Simulation summary

Formula & Case & Functional & net QTAIM charge of the adsorbate [e] & Adsorbate-induced work-function shift, Δφ [eV] \\
\hline
SiH4 adsorbed on Ru(0001), with a full layer of H in fcc hollows & coverage 0.99 per nm², intact & r2SCAN+rVV10 & -0.01 & -0.04 \\